{"formula": "Sn6Pb2SSe5Te2", "sg": "Pm", "xc": "DFT (r2SCAN)", "mean distance from the Pb site to its 3 nearest neighbours [Å]": 2.897}